Relaxed structures from a DFT study of interstitial H at the coincidence interface of Al-terminated θ-CuAl2(001) with Ta-terminated WC-type TaN(0001)

They can include metastable forms and reference structures, such as a clean host or a free molecule. Learned potentials proposed many of the starting structures, and made any amorphous part.

A periodic cell (Al62Cu31HN45Ta60), relaxed in r2SCAN with the first 48 atoms held:
199
Lattice="6.0007 6.0007 0 -12.0015 6.0007 0 -0.9272 -0.064 23.9931" pbc="T T T"
Cu -1.676 2.666 0.045
Cu 0.016 4.354 0.049
Al -8.408 5.082 0.227
Al -3.831 6.52 0.214
Al -1 6.489 0.239
Al 1.745 6.916 0.224
Al -7.107 9.763 0.186
Al -3.812 3.678 0.258
Al -6.543 7.135 0.324
Al -4.467 9.224 0.326
Al 0.644 2.031 0.43
Al 2.367 4.183 0.426
Al 4.484 6.301 0.42
Al -0.233 8.9 1.346
N -9.531 5.256 20.32
N -7.523 7.259 20.347
N -5.535 9.249 20.348
N -1.137 2.862 20.418
N -3.934 3.651 20.368
N -6.737 4.447 20.389
N 0.883 4.844 20.41
N -1.928 5.659 20.368
N -12.331 6.046 20.366
N -4.745 6.469 20.356
N 2.879 6.842 20.411
N 0.071 7.654 20.395
N -10.321 8.055 20.365
N -2.721 8.462 20.39
N -8.333 10.058 20.376
Ta -4.314 2.047 21.843
Ta -5.137 4.861 21.806
Ta -7.973 5.676 21.791
Ta -0.339 6.023 21.839
Ta -10.721 6.429 21.774
Ta -3.154 6.846 21.805
Ta -8.712 8.436 21.81
Ta -3.969 9.682 21.793
Ta -6.727 10.421 21.815
Ta -1.525 1.22 21.89
Ta 0.488 3.234 21.888
Ta -2.366 4.076 21.852
Ta 2.478 5.23 21.939
Ta -5.948 7.657 21.87
Ta -1.124 8.832 21.93
Cu -6.841 4.748 23.86
Cu -3.059 8.53 23.858
Cu -11.805 5.641 23.961
Cu -9.945 7.494 23.956
Cu -8.222 8.468 1.946
Cu -5.78 10.897 1.932
Cu -2.854 2.033 1.961
Cu 0.618 5.518 2.014
Cu -5.346 5.352 2.057
Cu -2.587 8.102 2.098
Al -1.344 4.01 2.438
Al -9.679 6.374 2.518
Al -0.569 1.222 2.986
Al 1.47 3.254 3.054
Al -4.573 3.227 3.345
Al -7.705 4.432 3.259
Al -3.272 6.07 3.315
Al -6.43 7.311 3.268
Al -4.482 9.25 3.284
Al -7.692 10.401 3.281
Al 2.483 6.218 3.399
Al -0.502 7.286 3.423
Cu -2.457 2.339 4.313
Cu -8.563 8.164 4.273
Cu -5.474 11.34 4.253
Cu 0.421 5.215 4.423
Cu -5.533 5.297 4.429
Cu -2.515 8.265 4.501
Al -3.415 4.358 5.45
Al -6.544 9.283 5.393
Al 4.446 6.307 5.533
Al -10.585 7.333 5.463
Al -6.471 3.237 5.584
Al 2.513 4.296 5.564
Al -7.619 6.132 5.622
Al 1.417 7.294 5.641
Al -4.583 7.394 5.574
Al -0.439 3.246 5.655
Al -3.537 10.255 5.732
Al -1.556 6.232 5.751
Cu -2.529 2.376 6.706
Cu -8.53 8.231 6.674
Cu -5.563 11.377 6.657
Cu -5.354 5.287 6.792
Cu 0.522 5.271 6.908
Cu -2.453 8.3 6.978
Cu -5.269 9.014 7.441
Al 1.514 3.198 7.928
Al -7.604 10.274 7.864
Al -5.011 2.738 7.99
Al -7.362 4.357 7.963
Al -2.997 4.682 8.04
Al -9.5 6.248 7.964
Al 2.545 6.235 7.998
Al -0.564 1.252 8.095
Al -6.698 7.092 8.119
Al -0.97 6.678 8.403
Al -3.971 7.177 8.496
Cu -0.71 3.925 8.623
Cu -3.468 9.715 8.915
Cu -2.692 2.367 9.006
Cu -5.502 11.081 8.984
Cu -5.264 5.037 9.145
Cu -8.59 8.309 9.131
Al 3.606 4.134 10.743
Al -5.423 9.256 10.715
Al 1.651 2.045 10.805
Al -1.177 2.855 10.85
Al -3.937 3.617 10.809
Al -6.877 4.373 10.822
Al 0.771 4.819 10.767
Al -9.605 5.294 10.838
Al -1.915 5.624 10.81
Al 2.782 6.876 10.822
Al -7.461 7.082 10.817
Al 0.009 7.629 10.821
Al -0.377 0.121 10.905
Al -4.721 6.494 10.941
Al -2.716 8.365 10.863
H -7.13 8.834 12.188
Ta -1.546 1.248 13.127
Ta -4.352 2.044 13.11
Ta 0.47 3.238 13.103
Ta -2.334 4.048 13.11
Ta -5.135 4.83 13.137
Ta 2.456 5.247 13.097
Ta -7.931 5.631 13.1
Ta -0.331 6.034 13.129
Ta -10.722 6.442 13.12
Ta -3.118 6.832 13.141
Ta -5.918 7.637 13.108
Ta -8.754 8.445 13.138
Ta -1.133 8.832 13.121
Ta -3.925 9.638 13.135
Ta -6.728 10.467 13.116
N -1.143 2.855 14.588
N -3.943 3.649 14.588
N -6.743 4.448 14.588
N 0.865 4.847 14.582
N -9.538 5.253 14.583
N -1.932 5.651 14.598
N -12.344 6.056 14.581
N -4.743 6.454 14.584
N 2.852 6.851 14.586
N -7.536 7.252 14.578
N 0.057 7.649 14.595
N -10.341 8.062 14.585
N -2.734 8.449 14.594
N -5.542 9.258 14.582
N -8.349 10.062 14.58
Ta -1.537 1.25 16.032
Ta -4.335 2.046 16.032
Ta 0.464 3.251 16.03
Ta -2.334 4.046 16.031
Ta -5.134 4.846 16.027
Ta 2.465 5.25 16.031
Ta -7.933 5.649 16.019
Ta -0.332 6.046 16.036
Ta -10.737 6.452 16.02
Ta -3.132 6.847 16.032
Ta -5.934 7.649 16.021
Ta -8.735 8.452 16.022
Ta -1.132 8.846 16.035
Ta -3.933 9.649 16.021
Ta -6.737 10.454 16.021
N -1.136 2.852 17.492
N -3.935 3.648 17.486
N -6.735 4.448 17.48
N 0.867 4.85 17.494
N -9.536 5.253 17.465
N -1.932 5.65 17.487
N -12.342 6.056 17.475
N -4.736 6.452 17.477
N 2.865 6.851 17.494
N -7.535 7.254 17.468
N 0.067 7.651 17.492
N -10.339 8.058 17.475
N -2.731 8.451 17.482
N -5.537 9.254 17.469
N -8.339 10.057 17.478
Ta -4.331 2.046 18.948
Ta -2.33 4.049 18.943
Ta -5.131 4.848 18.93
Ta -7.929 5.648 18.915
Ta -0.327 6.05 18.948
Ta -10.734 6.453 18.913
Ta -3.128 6.851 18.931
Ta -5.931 7.651 18.923
Ta -8.731 8.453 18.923
Ta -3.928 9.649 18.916
Ta -6.733 10.452 18.924
Ta -1.532 1.252 18.955
Ta 0.468 3.251 18.954
Ta 2.47 5.25 18.957
Ta -1.128 8.849 18.954

A periodic cell (Al62Cu31HN45Ta60), relaxed in r2SCAN with the first 48 atoms held:
199
Lattice="6.0007 6.0007 0 -12.0015 6.0007 0 -0.9272 -0.064 23.9931" pbc="T T T"
Cu -1.676 2.666 0.045
Cu 0.016 4.354 0.049
Al -8.408 5.082 0.227
Al -3.831 6.52 0.214
Al -1 6.489 0.239
Al 1.745 6.916 0.224
Al -7.107 9.763 0.186
Al -3.812 3.678 0.258
Al -6.543 7.135 0.324
Al -4.467 9.224 0.326
Al 0.644 2.031 0.43
Al 2.367 4.183 0.426
Al 4.484 6.301 0.42
Al -0.233 8.9 1.346
N -9.531 5.256 20.32
N -7.523 7.259 20.347
N -5.535 9.249 20.348
N -1.137 2.862 20.418
N -3.934 3.651 20.368
N -6.737 4.447 20.389
N 0.883 4.844 20.41
N -1.928 5.659 20.368
N -12.331 6.046 20.366
N -4.745 6.469 20.356
N 2.879 6.842 20.411
N 0.071 7.654 20.395
N -10.321 8.055 20.365
N -2.721 8.462 20.39
N -8.333 10.058 20.376
Ta -4.314 2.047 21.843
Ta -5.137 4.861 21.806
Ta -7.973 5.676 21.791
Ta -0.339 6.023 21.839
Ta -10.721 6.429 21.774
Ta -3.154 6.846 21.805
Ta -8.712 8.436 21.81
Ta -3.969 9.682 21.793
Ta -6.727 10.421 21.815
Ta -1.525 1.22 21.89
Ta 0.488 3.234 21.888
Ta -2.366 4.076 21.852
Ta 2.478 5.23 21.939
Ta -5.948 7.657 21.87
Ta -1.124 8.832 21.93
Cu -6.841 4.748 23.86
Cu -3.059 8.53 23.858
Cu -11.805 5.641 23.961
Cu -9.945 7.494 23.956
Cu -8.219 8.46 1.944
Cu -5.783 10.897 1.933
Cu -2.854 2.028 1.962
Cu 0.612 5.519 2.011
Cu -5.344 5.346 2.056
Cu -2.593 8.099 2.098
Al -1.346 4.003 2.451
Al -9.683 6.366 2.521
Al -0.574 1.217 2.99
Al 1.464 3.246 3.043
Al -4.58 3.218 3.344
Al -7.712 4.421 3.261
Al -3.275 6.061 3.316
Al -6.436 7.297 3.269
Al -4.492 9.242 3.283
Al -7.7 10.394 3.275
Al 2.474 6.21 3.397
Al -0.511 7.283 3.423
Cu -2.473 2.322 4.317
Cu -8.577 8.146 4.265
Cu -5.488 11.328 4.258
Cu 0.405 5.202 4.413
Cu -5.543 5.285 4.428
Cu -2.526 8.257 4.503
Al -6.559 9.268 5.381
Al -3.43 4.344 5.451
Al 2.493 4.275 5.548
Al 4.428 6.29 5.535
Al -10.598 7.314 5.466
Al -6.489 3.231 5.588
Al -0.455 3.228 5.639
Al -7.628 6.116 5.624
Al 1.398 7.283 5.639
Al -4.596 7.381 5.57
Al -1.573 6.222 5.749
Al -3.553 10.245 5.736
Cu -2.543 2.362 6.708
Cu -8.543 8.208 6.663
Cu -5.584 11.36 6.667
Cu -5.374 5.276 6.793
Cu 0.501 5.252 6.894
Cu -2.468 8.29 6.982
Cu -5.3 8.991 7.431
Al -7.65 10.265 7.825
Al 1.478 3.166 7.899
Al -5.03 2.735 7.981
Al -7.388 4.348 7.977
Al -3.012 4.677 8.036
Al -9.545 6.23 7.98
Al 2.503 6.232 8.004
Al -0.586 1.229 8.108
Al -6.725 7.071 8.145
Al -0.977 6.663 8.4
Al -3.991 7.17 8.495
Cu -0.734 3.907 8.602
Cu -3.513 9.706 8.914
Cu -2.712 2.359 9.007
Cu -5.576 11.025 9.001
Cu -5.267 5.024 9.143
Cu -8.63 8.304 9.107
Al 0.732 4.863 10.713
Al -8.217 10.083 10.731
Al -1.188 2.863 10.841
Al -3.94 3.613 10.811
Al -6.879 4.409 10.83
Al -9.595 5.271 10.84
Al -1.94 5.641 10.811
Al 2.776 6.854 10.815
Al -0.001 7.645 10.816
Al -10.371 7.969 10.755
Al -5.458 9.249 10.794
Al -0.377 0.139 10.917
Al -4.749 6.502 10.942
Al -7.478 7.181 10.861
Al -2.725 8.379 10.862
H 2.103 3.606 12.181
Ta -1.542 1.248 13.127
Ta -4.352 2.046 13.108
Ta 0.452 3.234 13.101
Ta -2.336 4.053 13.108
Ta -5.133 4.838 13.14
Ta 2.475 5.264 13.096
Ta -7.927 5.639 13.101
Ta -0.332 6.039 13.126
Ta -10.72 6.437 13.121
Ta -3.124 6.839 13.142
Ta -5.928 7.657 13.112
Ta -8.706 8.43 13.138
Ta -1.133 8.837 13.121
Ta -3.923 9.642 13.143
Ta -6.718 10.444 13.118
N -1.139 2.858 14.581
N -3.942 3.652 14.587
N -6.741 4.45 14.59
N 0.868 4.849 14.577
N -9.535 5.257 14.587
N -1.932 5.655 14.596
N -12.339 6.058 14.585
N -4.74 6.454 14.593
N 2.854 6.85 14.58
N -7.533 7.254 14.581
N 0.058 7.651 14.593
N -10.337 8.062 14.582
N -2.731 8.451 14.597
N -5.538 9.26 14.59
N -8.342 10.061 14.579
Ta -1.534 1.251 16.03
Ta -4.334 2.047 16.031
Ta 0.467 3.252 16.029
Ta -2.332 4.048 16.03
Ta -5.132 4.847 16.028
Ta 2.467 5.251 16.029
Ta -7.931 5.65 16.02
Ta -0.33 6.047 16.034
Ta -10.735 6.454 16.021
Ta -3.13 6.848 16.034
Ta -5.931 7.651 16.024
Ta -8.733 8.454 16.022
Ta -1.13 8.847 16.035
Ta -3.931 9.651 16.025
Ta -6.735 10.455 16.023
N -1.134 2.853 17.49
N -3.933 3.648 17.485
N -6.734 4.448 17.481
N 0.869 4.851 17.492
N -9.534 5.254 17.467
N -1.931 5.65 17.487
N -12.341 6.058 17.476
N -4.735 6.453 17.479
N 2.867 6.852 17.492
N -7.534 7.255 17.47
N 0.068 7.651 17.491
N -10.338 8.06 17.475
N -2.729 8.452 17.483
N -5.535 9.255 17.472
N -8.339 10.059 17.478
Ta -4.33 2.046 18.947
Ta -2.329 4.049 18.942
Ta -5.131 4.848 18.931
Ta -7.928 5.649 18.916
Ta -0.326 6.05 18.947
Ta -10.733 6.454 18.913
Ta -3.127 6.851 18.932
Ta -5.93 7.652 18.924
Ta -8.73 8.454 18.924
Ta -3.927 9.65 18.917
Ta -6.732 10.453 18.925
Ta -1.531 1.252 18.954
Ta 0.469 3.252 18.953
Ta 2.471 5.251 18.956
Ta -1.127 8.849 18.954

A periodic cell (Al62Cu31HN45Ta60), relaxed in r2SCAN with the first 48 atoms held:
199
Lattice="6.0007 6.0007 0 -12.0015 6.0007 0 -0.9272 -0.064 23.9931" pbc="T T T"
Cu -1.676 2.666 0.045
Cu 0.016 4.354 0.049
Al -8.408 5.082 0.227
Al -3.831 6.52 0.214
Al -1 6.489 0.239
Al 1.745 6.916 0.224
Al -7.107 9.763 0.186
Al -3.812 3.678 0.258
Al -6.543 7.135 0.324
Al -4.467 9.224 0.326
Al 0.644 2.031 0.43
Al 2.367 4.183 0.426
Al 4.484 6.301 0.42
Al -0.233 8.9 1.346
N -9.531 5.256 20.32
N -7.523 7.259 20.347
N -5.535 9.249 20.348
N -1.137 2.862 20.418
N -3.934 3.651 20.368
N -6.737 4.447 20.389
N 0.883 4.844 20.41
N -1.928 5.659 20.368
N -12.331 6.046 20.366
N -4.745 6.469 20.356
N 2.879 6.842 20.411
N 0.071 7.654 20.395
N -10.321 8.055 20.365
N -2.721 8.462 20.39
N -8.333 10.058 20.376
Ta -4.314 2.047 21.843
Ta -5.137 4.861 21.806
Ta -7.973 5.676 21.791
Ta -0.339 6.023 21.839
Ta -10.721 6.429 21.774
Ta -3.154 6.846 21.805
Ta -8.712 8.436 21.81
Ta -3.969 9.682 21.793
Ta -6.727 10.421 21.815
Ta -1.525 1.22 21.89
Ta 0.488 3.234 21.888
Ta -2.366 4.076 21.852
Ta 2.478 5.23 21.939
Ta -5.948 7.657 21.87
Ta -1.124 8.832 21.93
Cu -6.841 4.748 23.86
Cu -3.059 8.53 23.858
Cu -11.805 5.641 23.961
Cu -9.945 7.494 23.956
Cu -8.223 8.466 1.943
Cu -5.787 10.903 1.933
Cu -2.854 2.034 1.964
Cu 0.612 5.524 2.009
Cu -5.349 5.353 2.055
Cu -2.597 8.106 2.098
Al -1.349 4.011 2.444
Al -9.687 6.373 2.52
Al -0.579 1.224 2.992
Al 1.46 3.254 3.042
Al -4.582 3.225 3.344
Al -7.718 4.428 3.255
Al -3.279 6.066 3.316
Al -6.442 7.306 3.269
Al -4.497 9.25 3.283
Al -7.705 10.401 3.275
Al 2.471 6.218 3.398
Al -0.514 7.287 3.421
Cu -2.474 2.333 4.325
Cu -8.582 8.156 4.263
Cu -5.494 11.335 4.258
Cu 0.4 5.208 4.409
Cu -5.55 5.292 4.423
Cu -2.531 8.263 4.501
Al -6.567 9.278 5.388
Al -3.44 4.352 5.453
Al 4.423 6.303 5.539
Al -10.608 7.327 5.46
Al -6.495 3.238 5.585
Al 2.49 4.286 5.551
Al -7.635 6.125 5.62
Al 1.398 7.297 5.634
Al -4.605 7.389 5.567
Al -0.458 3.244 5.66
Al -1.578 6.227 5.745
Al -3.559 10.253 5.731
Cu -2.55 2.38 6.727
Cu -8.552 8.218 6.66
Cu -5.591 11.371 6.664
Cu -5.383 5.285 6.787
Cu 0.502 5.273 6.888
Cu -2.477 8.296 6.976
Cu -5.292 9.003 7.43
Al 1.483 3.189 7.91
Al -7.642 10.26 7.855
Al -5.027 2.742 7.98
Al -7.391 4.35 7.971
Al -3.021 4.686 8.038
Al -9.536 6.229 7.961
Al 2.516 6.24 7.978
Al -0.594 1.233 8.112
Al -6.725 7.084 8.135
Al -0.988 6.68 8.393
Al -3.993 7.177 8.495
Cu -0.733 3.931 8.585
Cu -3.504 9.705 8.923
Cu -2.712 2.369 9.037
Cu -5.55 11.039 8.992
Cu -5.284 5.043 9.135
Cu -8.633 8.291 9.101
Al -1.107 2.854 10.803
Al -3.981 3.644 10.783
Al -6.893 4.407 10.825
Al 0.787 4.816 10.755
Al -9.599 5.292 10.837
Al -1.918 5.629 10.797
Al 2.76 6.796 10.775
Al -0.012 7.635 10.808
Al -10.337 8.041 10.818
Al -5.477 9.263 10.788
Al -8.307 10.047 10.787
Al -0.362 0.124 10.911
Al -4.748 6.509 10.941
Al -7.477 7.185 10.863
Al -2.729 8.372 10.861
H -2.725 2.425 12.235
Ta -1.521 1.223 13.134
Ta -4.375 2.037 13.113
Ta 0.483 3.236 13.101
Ta -2.327 4.071 13.112
Ta -5.14 4.844 13.139
Ta 2.469 5.231 13.091
Ta -7.928 5.643 13.102
Ta -0.327 6.031 13.122
Ta -10.713 6.44 13.124
Ta -3.125 6.836 13.138
Ta -5.934 7.659 13.112
Ta -8.725 8.447 13.138
Ta -1.135 8.837 13.119
Ta -3.923 9.64 13.143
Ta -6.723 10.438 13.117
N -1.138 2.853 14.584
N -3.943 3.651 14.586
N -6.743 4.45 14.589
N 0.87 4.845 14.579
N -9.534 5.255 14.587
N -1.931 5.652 14.591
N -12.338 6.055 14.581
N -4.741 6.455 14.592
N 2.857 6.848 14.582
N -7.534 7.254 14.585
N 0.056 7.648 14.589
N -10.336 8.059 14.588
N -2.733 8.45 14.596
N -5.537 9.259 14.591
N -8.341 10.059 14.583
Ta -1.534 1.25 16.032
Ta -4.333 2.046 16.031
Ta 0.467 3.25 16.03
Ta -2.332 4.046 16.03
Ta -5.132 4.846 16.028
Ta 2.467 5.25 16.029
Ta -7.931 5.649 16.021
Ta -0.329 6.045 16.032
Ta -10.734 6.453 16.022
Ta -3.131 6.846 16.031
Ta -5.931 7.65 16.024
Ta -8.732 8.452 16.024
Ta -1.131 8.846 16.033
Ta -3.931 9.649 16.024
Ta -6.735 10.453 16.023
N -1.135 2.852 17.491
N -3.933 3.647 17.484
N -6.734 4.447 17.48
N 0.868 4.851 17.492
N -9.534 5.253 17.467
N -1.93 5.649 17.485
N -12.341 6.057 17.476
N -4.734 6.452 17.478
N 2.866 6.851 17.492
N -7.533 7.254 17.471
N 0.068 7.65 17.49
N -10.338 8.059 17.477
N -2.728 8.451 17.482
N -5.535 9.254 17.472
N -8.338 10.058 17.48
Ta -4.33 2.046 18.947
Ta -2.329 4.048 18.942
Ta -5.13 4.847 18.931
Ta -7.928 5.648 18.916
Ta -0.326 6.049 18.947
Ta -10.733 6.454 18.913
Ta -3.127 6.851 18.931
Ta -5.929 7.651 18.924
Ta -8.73 8.454 18.924
Ta -3.927 9.649 18.917
Ta -6.732 10.452 18.925
Ta -1.531 1.252 18.955
Ta 0.469 3.251 18.954
Ta 2.471 5.251 18.957
Ta -1.127 8.849 18.953

A periodic cell (Al62Cu31HN45Ta60), relaxed in r2SCAN with the first 48 atoms held:
199
Lattice="6.0007 6.0007 0 -12.0015 6.0007 0 -0.9272 -0.064 23.9931" pbc="T T T"
Cu -1.676 2.666 0.045
Cu 0.016 4.354 0.049
Al -8.408 5.082 0.227
Al -3.831 6.52 0.214
Al -1 6.489 0.239
Al 1.745 6.916 0.224
Al -7.107 9.763 0.186
Al -3.812 3.678 0.258
Al -6.543 7.135 0.324
Al -4.467 9.224 0.326
Al 0.644 2.031 0.43
Al 2.367 4.183 0.426
Al 4.484 6.301 0.42
Al -0.233 8.9 1.346
N -9.531 5.256 20.32
N -7.523 7.259 20.347
N -5.535 9.249 20.348
N -1.137 2.862 20.418
N -3.934 3.651 20.368
N -6.737 4.447 20.389
N 0.883 4.844 20.41
N -1.928 5.659 20.368
N -12.331 6.046 20.366
N -4.745 6.469 20.356
N 2.879 6.842 20.411
N 0.071 7.654 20.395
N -10.321 8.055 20.365
N -2.721 8.462 20.39
N -8.333 10.058 20.376
Ta -4.314 2.047 21.843
Ta -5.137 4.861 21.806
Ta -7.973 5.676 21.791
Ta -0.339 6.023 21.839
Ta -10.721 6.429 21.774
Ta -3.154 6.846 21.805
Ta -8.712 8.436 21.81
Ta -3.969 9.682 21.793
Ta -6.727 10.421 21.815
Ta -1.525 1.22 21.89
Ta 0.488 3.234 21.888
Ta -2.366 4.076 21.852
Ta 2.478 5.23 21.939
Ta -5.948 7.657 21.87
Ta -1.124 8.832 21.93
Cu -6.841 4.748 23.86
Cu -3.059 8.53 23.858
Cu -11.805 5.641 23.961
Cu -9.945 7.494 23.956
Cu -8.21 8.456 1.945
Cu -5.777 10.889 1.931
Cu -2.85 2.026 1.959
Cu 0.623 5.512 2.009
Cu -5.341 5.337 2.061
Cu -2.583 8.084 2.096
Al -1.338 4.002 2.443
Al -9.673 6.36 2.52
Al -0.561 1.208 2.985
Al 1.476 3.24 3.048
Al -4.571 3.213 3.346
Al -7.701 4.417 3.267
Al -3.272 6.056 3.32
Al -6.424 7.29 3.274
Al -4.481 9.232 3.279
Al -7.684 10.384 3.284
Al 2.49 6.204 3.389
Al -0.499 7.274 3.416
Cu -2.453 2.321 4.307
Cu -8.56 8.142 4.266
Cu -5.471 11.317 4.253
Cu 0.425 5.201 4.411
Cu -5.53 5.276 4.44
Cu -2.512 8.25 4.5
Al -6.538 9.255 5.394
Al -3.41 4.34 5.451
Al 4.45 6.284 5.524
Al -10.585 7.309 5.457
Al -6.466 3.215 5.589
Al -0.434 3.228 5.636
Al 2.515 4.274 5.551
Al -7.607 6.114 5.632
Al 1.421 7.279 5.633
Al -4.577 7.37 5.577
Al -1.552 6.215 5.736
Al -3.533 10.237 5.727
Cu -2.521 2.358 6.694
Cu -8.529 8.204 6.662
Cu -5.566 11.346 6.657
Cu -5.343 5.27 6.814
Cu 0.524 5.253 6.894
Cu -2.459 8.279 6.979
Cu -5.254 8.982 7.444
Al 1.503 3.17 7.895
Al -7.365 4.335 7.948
Al -7.601 10.232 7.863
Al -5.016 2.677 8.016
Al -3.007 4.631 8.048
Al -9.512 6.217 7.955
Al 2.56 6.206 7.968
Al -0.558 1.21 8.081
Al -6.7 7.066 8.165
Al -0.998 6.628 8.387
Al -3.968 7.138 8.497
Cu -0.706 3.897 8.604
Cu -3.464 9.702 8.939
Cu -2.658 2.311 8.993
Cu -5.514 11.039 8.991
Cu -8.624 8.282 9.101
Cu -5.261 4.966 9.172
Al 1.657 2.051 10.818
Al -1.162 2.849 10.844
Al -3.852 3.604 10.771
Al -6.99 4.435 10.779
Al 0.783 4.807 10.762
Al -9.633 5.307 10.839
Al -1.926 5.627 10.817
Al 2.79 6.843 10.812
Al -0.01 7.585 10.769
Al -5.486 9.261 10.781
Al -8.319 10.053 10.785
Al -0.376 0.121 10.903
Al -4.766 6.5 10.935
Al -7.491 7.202 10.876
Al -2.743 8.349 10.866
H -5.528 3.245 12.21
Ta -1.539 1.245 13.124
Ta -4.333 2.027 13.106
Ta 0.472 3.238 13.102
Ta -2.328 4.049 13.108
Ta -5.136 4.87 13.147
Ta 2.467 5.234 13.09
Ta -7.941 5.651 13.104
Ta -0.329 6.032 13.125
Ta -10.727 6.447 13.124
Ta -3.127 6.834 13.143
Ta -5.937 7.663 13.113
Ta -8.732 8.452 13.141
Ta -1.161 8.836 13.121
Ta -3.931 9.645 13.141
Ta -6.729 10.444 13.116
N -1.141 2.855 14.586
N -3.944 3.651 14.582
N -6.748 4.454 14.589
N 0.867 4.848 14.579
N -9.541 5.259 14.587
N -1.932 5.653 14.596
N -12.343 6.057 14.586
N -4.744 6.457 14.593
N 2.852 6.852 14.575
N -7.538 7.257 14.586
N 0.058 7.651 14.588
N -10.341 8.063 14.59
N -2.736 8.453 14.593
N -5.542 9.263 14.591
N -8.345 10.061 14.584
Ta -1.537 1.252 16.03
Ta -4.335 2.048 16.03
Ta 0.465 3.252 16.03
Ta -2.334 4.047 16.03
Ta -5.134 4.847 16.029
Ta 2.464 5.252 16.028
Ta -7.934 5.652 16.021
Ta -0.331 6.048 16.033
Ta -10.738 6.455 16.023
Ta -3.131 6.848 16.033
Ta -5.934 7.652 16.025
Ta -8.736 8.455 16.025
Ta -1.132 8.848 16.034
Ta -3.934 9.652 16.023
Ta -6.738 10.456 16.023
N -1.136 2.853 17.492
N -3.935 3.649 17.484
N -6.735 4.448 17.48
N 0.867 4.852 17.493
N -9.536 5.254 17.467
N -1.932 5.651 17.486
N -12.343 6.058 17.477
N -4.736 6.453 17.478
N 2.865 6.852 17.492
N -7.535 7.255 17.471
N 0.067 7.652 17.49
N -10.34 8.06 17.478
N -2.73 8.453 17.482
N -5.537 9.255 17.472
N -8.34 10.06 17.48
Ta -4.331 2.046 18.947
Ta -2.33 4.049 18.943
Ta -5.131 4.848 18.931
Ta -7.929 5.649 18.916
Ta -0.326 6.05 18.947
Ta -10.734 6.454 18.914
Ta -3.128 6.851 18.931
Ta -5.93 7.652 18.924
Ta -8.731 8.454 18.924
Ta -3.928 9.65 18.917
Ta -6.733 10.453 18.925
Ta -1.532 1.253 18.954
Ta 0.468 3.252 18.954
Ta 2.47 5.251 18.956
Ta -1.128 8.85 18.953
